Simulation summary

The titanium–sulfur complex (Ti(Hf)–S(O)) in baddeleyite-type HfO₂ (charge -2, spin 1, on the O site with 3 Hf at a mean 2.08 Å, about C1 symmetry, nucleus: S with 1 Ti at 2.33 Å and 3 Hf at 2.36 to 3.07 Å, part of the defect, 2.33 Å from the atom with the most spin) was studied in DD-PBE0 on HSE06 geometries, where its e²Qq/h of ³³S equals -7.72 MHz and its ∫(ρ↑ − ρ↓) dV over the atom's Voronoi cell equals 0.028 electrons. The sulfur–magnesium complex (S(C)–Mg(Si)) in 4H-SiC (4H polytype, charge +1, spin 1/2, on the quasi-cubic site of C and the quasi-cubic site of Si, about C1 symmetry, nucleus: S with 3 Si at 2.16 to 2.17 Å and 1 Mg at 2.36 Å, part of the defect, 3.29 Å from the atom with the most spin) was studied in r2SCAN on HSE06 geometries, where its e²Qq/h of ³³S equals 12.3 MHz and its ∫(ρ↑ − ρ↓) dV over the atom's Voronoi cell equals 0.005 electrons. Within r2SCAN on HSE06 geometries, Cd on Ga's site next to S on N's site in wurtzite GaN in P63mc (charge +1, spin 1/2, about C1 symmetry, nucleus: S with 3 Ga at 2.22 to 2.24 Å and 1 Cd at 2.40 Å, part of the defect, 3.48 Å from the atom with the most spin) is found to have an e²Qq/h of ³³S of 7.15 MHz and a ∫(ρ↑ − ρ↓) dV over the atom's Voronoi cell of 0.013 electrons.